Computed values

wurtzite GaN, O–vacancy defect pair (O_N–Vac_Ga), charge 0, spin 1, about Cs symmetry, nucleus: Ga with 4 N at 1.93 to 1.94 Å, 1.93 Å from the atom with the most spin, mean of 2 alike; r²SCAN on HSE06 geometries (remark: the ground state is unsure); ⁶⁹Ga nuclear quadrupole coupling eQV_zz/h 7.21 MHz; atomic spin population (Voronoi partitioning) -0.003 electrons